{"formula": "Er2CoSn6 intermetallic", "sg": "Cmmm, No. 65", "xc": "r2SCAN+rVV10", "elongation of the equilibrium shape": 1.09, "flatness of the equilibrium shape": 1.01, "share of the equilibrium shape on its main form of face [%]": 20, "mean surface energy of the equilibrium shape [J/m²]": 1.14, "formation energy of a 5 nm particle [eV per atom]": -0.226, "sphericity of the equilibrium shape": 0.96}
{"formula": "Y5Si2B8", "sg": "P4/mbm", "xc": "r2SCAN meta-GGA", "elongation of the equilibrium shape": 1, "flatness of the equilibrium shape": 1.235, "share of the equilibrium shape on its main form of face [%]": 50, "mean surface energy of the equilibrium shape [J/m²]": 1.64, "formation energy of a 5 nm particle [eV per atom]": -0.560, "sphericity of the equilibrium shape": 0.94}
{"formula": "YZrGa3 intermetallic", "sg": "Cmcm, No. 63", "xc": "r2SCAN meta-GGA", "elongation of the equilibrium shape": 1.13, "flatness of the equilibrium shape": 1, "mean surface energy of the equilibrium shape [J/m²]": 1.39, "formation energy of a 5 nm particle [eV per atom]": -0.500, "sphericity of the equilibrium shape": 0.93}
{"formula": "Ba2Zn2B6O13", "sg": "P-1", "xc": "r2SCAN+rVV10", "elongation of the equilibrium shape": 1.2, "flatness of the equilibrium shape": 1.58, "share of the equilibrium shape on its main form of face [%]": 35, "mean surface energy of the equilibrium shape [J/m²]": 0.85, "formation energy of a 5 nm particle [eV per atom]": -2.581, "sphericity of the equilibrium shape": 0.853}
{"formula": "Y2Mn2Co15 intermetallic", "sg": "R-3m, No. 166", "xc": "r2SCAN meta-GGA", "elongation of the equilibrium shape": 1, "flatness of the equilibrium shape": 1, "share of the equilibrium shape on its main form of face [%]": 29, "mean surface energy of the equilibrium shape [J/m²]": 2.132, "formation energy of a 5 nm particle [eV per atom]": 0.104, "sphericity of the equilibrium shape": 0.97}
{"formula": "ScCrO3", "sg": "Pnma", "xc": "r2SCAN meta-GGA", "elongation of the equilibrium shape": 1.007, "flatness of the equilibrium shape": 1.1, "mean surface energy of the equilibrium shape [J/m²]": 1.74, "formation energy of a 5 nm particle [eV per atom]": -2.988, "sphericity of the equilibrium shape": 0.92}
{"formula": "nickel(II) tungstate", "sg": "P2/c, No. 13", "xc": "r2SCAN+U", "elongation of the equilibrium shape": 1.126, "flatness of the equilibrium shape": 1.25, "share of the equilibrium shape on its main form of face [%]": 25, "mean surface energy of the equilibrium shape [J/m²]": 0.94, "formation energy of a 5 nm particle [eV per atom]": -1.858, "sphericity of the equilibrium shape": 0.92}
{"formula": "CuNbO3F", "sg": "P-1", "xc": "r2SCAN meta-GGA", "elongation of the equilibrium shape": 1.43, "flatness of the equilibrium shape": 1.23, "share of the equilibrium shape on its main form of face [%]": 31, "mean surface energy of the equilibrium shape [J/m²]": 0.70, "formation energy of a 5 nm particle [eV per atom]": -2.220, "sphericity of the equilibrium shape": 0.874}
{"formula": "YAuSn", "sg": "P63mc", "xc": "r2SCAN+rVV10", "elongation of the equilibrium shape": 1, "flatness of the equilibrium shape": 1.18, "mean surface energy of the equilibrium shape [J/m²]": 1.37, "formation energy of a 5 nm particle [eV per atom]": -0.679, "sphericity of the equilibrium shape": 0.96}
{"formula": "ZrRhZn intermetallic", "sg": "Cmcm, No. 63", "xc": "r2SCAN meta-GGA", "elongation of the equilibrium shape": 1.07, "flatness of the equilibrium shape": 1.115, "share of the equilibrium shape on its main form of face [%]": 28, "mean surface energy of the equilibrium shape [J/m²]": 1.78, "formation energy of a 5 nm particle [eV per atom]": -0.500, "sphericity of the equilibrium shape": 0.95}
{"formula": "yttrium hafnium nitride Y4HfN4", "sg": "R-3m, No. 166", "xc": "r2SCAN meta-GGA", "elongation of the equilibrium shape": 1, "flatness of the equilibrium shape": 1.12, "share of the equilibrium shape on its main form of face [%]": 74, "mean surface energy of the equilibrium shape [J/m²]": 1.118, "formation energy of a 5 nm particle [eV per atom]": -1.547, "sphericity of the equilibrium shape": 0.85}
{"formula": "zirconium ruthenium arsenide ZrRuAs", "sg": "P-62m, No. 189", "xc": "r2SCAN meta-GGA", "elongation of the equilibrium shape": 1, "flatness of the equilibrium shape": 1.069, "share of the equilibrium shape on its main form of face [%]": 74, "mean surface energy of the equilibrium shape [J/m²]": 1.53, "formation energy of a 5 nm particle [eV per atom]": -0.742, "sphericity of the equilibrium shape": 0.92}
{"formula": "titanium zinc nitride Ti3ZnN", "sg": "Cmcm, No. 63", "xc": "r2SCAN meta-GGA", "elongation of the equilibrium shape": 1.04, "flatness of the equilibrium shape": 1.17, "share of the equilibrium shape on its main form of face [%]": 30, "mean surface energy of the equilibrium shape [J/m²]": 2.17, "formation energy of a 5 nm particle [eV per atom]": -0.772, "sphericity of the equilibrium shape": 0.94}
{"formula": "Ba2GeSe", "sg": "Cmcm", "xc": "r2SCAN+rVV10", "elongation of the equilibrium shape": 1.11, "flatness of the equilibrium shape": 1.27, "share of the equilibrium shape on its main form of face [%]": 59, "mean surface energy of the equilibrium shape [J/m²]": 0.45, "formation energy of a 5 nm particle [eV per atom]": -1.387}
{"formula": "Ti8Mo2Os", "sg": "C2/m", "xc": "r2SCAN meta-GGA", "elongation of the equilibrium shape": 1.05, "flatness of the equilibrium shape": 1.01, "share of the equilibrium shape on its main form of face [%]": 18.3, "mean surface energy of the equilibrium shape [J/m²]": 2.24, "formation energy of a 5 nm particle [eV per atom]": 0.100, "sphericity of the equilibrium shape": 0.96}
{"formula": "C40 VSi2", "sg": "P6422", "xc": "r2SCAN meta-GGA", "elongation of the equilibrium shape": 1.06, "flatness of the equilibrium shape": 1, "share of the equilibrium shape on its main form of face [%]": 48, "mean surface energy of the equilibrium shape [J/m²]": 2.107, "formation energy of a 5 nm particle [eV per atom]": -0.258, "sphericity of the equilibrium shape": 0.96}